{"compound": "MgPd5Ag4", "space_group": "P4/mmm, tetragonal", "method": "rMS-RPBEl", "remark": "doubtful: it includes the strain energy of another functional's geometry", "ΔEf [eV/atom]": -0.16}
{"compound": "Cd4S3Se", "space_group": "Cm", "method": "PBEsol", "median ħω of optical transitions [eV]": 5.180}
{"compound": "BiRhBr6", "space_group": "C2", "system": "sheet, 1 layer", "method": "TM", "remark": "doubtful: it includes the strain energy of another functional's geometry", "ΔEf [eV/atom]": -0.74}
{"compound": "LaAuS2", "space_group": "C2/m, monoclinic", "system": "(010) facet, 4.6 Å film", "method": "r²SCAN+D3(BJ)", "valence band maximum below the vacuum level [eV]": 5.74}
{"compound": "CdSiN2", "space_group": "Pna2_1, orthorhombic", "system": "(010) facet, 16.7 Å film", "method": "HSE06", "E_surf [J/m2]": 1.83}
{"compound": "La3Zn2", "space_group": "I4/mmm, tetragonal", "system": "(101) facet, 11.0 Å film", "method": "vdW-DF3-opt2", "electron work function [eV]": 3.52}
{"compound": "HfZrSe3Te", "space_group": "C2/m, monoclinic", "system": "neutral selenium-site vacancy (next to 2 Hf and 1 Zr), 36-atom cell", "method": "r²SCAN+D3(BJ)", "average outward displacement of the defect's nearest neighbors [angstrom]": 0.394, "maximum displacement of a host atom from its unrelaxed position [angstrom]": 0.403}
{"compound": "Fe2CoNi", "space_group": "Pmmm, orthorhombic", "method": "PBEsol", "VRH Poisson's ratio": 0.322, "vL (polycrystal) [km/s]": 5.721, "transverse acoustic velocity vT in polycrystalline form [km/s]": 2.932, "ΘD (elastic) [K]": 442.9}